LaBiO2Se (space group P21/m) by HSE12s -> calculated smallest direct gap 3.421 eV, hole mass (harmonic mean over directions) 0.909 m_e
SrFeRhAs₂ (space group I4̄m2), V_Sr[0], relative to the pure elements, supercell of 25 atoms by r2SCAN+rVV10 (remark: doubtful: it includes the strain energy of another functional's geometry) -> formation energy 2.9 eV
Ta₂Si (space group I4/mcm), Hf_Ta, 1/16 substitution by MS-PBEl (remark: doubtful: it includes the strain energy of another functional's geometry) -> substitution energy -0.2 eV
Nb₃In (space group P4/mmm), V_Nb[0] (14-fold site), 32-atom simulation cell, Nb-rich chemical potentials by r2SCAN+D3(BJ) -> formation energy 3.2 eV
Pt₅Sn (space group Cmmm), (100) surface plane, thickness t = 10.0 Å by r2SCAN+SOC -> work function 5.2 eV
ScZn2 (space group P6/mmm), (11-20) surface, 10.7 Å film by DFT-LDA (remark: doubtful: it includes the strain energy of another functional's geometry) -> surface energy 1.8 J/m2
Sr₄Cu₂Al₃ (space group C2/m) by PET-OMat-S (machine-learned potential) (remark: without LO-TO splitting) -> highest zone-center phonon 288 cm-1
Co3Si (space group P63/mmc), Sn substituting for Si, 1 in 6 by mBEEF -> density of states within about 0.4 eV of the Fermi level 0.763 states/eV per atom, spin polarisation near the Fermi level -48.29 %, net spin moment of the cell 22.57 μB, largest spin moment on one atom 1.367 μB
Ca₂Sc₂AlSe₆ (space group C2/m) by SG4 -> formation energy -1.6 eV/atom
Ba₂ScPbO₆ (space group Fm3̄m) by DFT (PBEsol) (remark: doubtful: the average over energy may be far from the value at the Fermi level itself, and can even change the other way) -> density of states within about 0.4 eV of the Fermi level 0.731 states/eV per atom
Au4Ag3Al (space group P4/mmm) by r2SCAN meta-GGA -> lattice constant a 2.969 Å, lattice constant c 15.48 Å
KScSeTe (space group R3m), Te_Se[0], 28-atom simulation cell by r2SCAN meta-GGA -> mean outward shift of the defect site's first shell of neighbours 0.093 Å, largest shift of a host atom 0.141 Å